First-principles data

At the r2SCAN0 level, rock-salt YbSe in #225 shows a C33 of 129 GPa, a C44 of 30.6 GPa and a C66 of 30.6 GPa.
According to vdW-DF3-opt2, zinc-blende GaSb has a C33 of 73.9 GPa, a C44 of 37.1 GPa and a C66 of 37.1 GPa. Experiment gives it a C44 of 43.2 GPa (ZnS type, single crystal, adiabatic).
At the r2SCAN0 level, zinc-blende ZnS in #216 shows a C33 of 110 GPa, a C44 of 50.8 GPa and a C66 of 50.8 GPa. Experiment gives ZnS (F-43m) a C44 of 46 GPa (cubic).
At the HSE06+D3 level, cubic CaB₆ (calcium boride) in #221 shows a C33 of 480 GPa, a C44 of 45.3 GPa and a C66 of 45.3 GPa.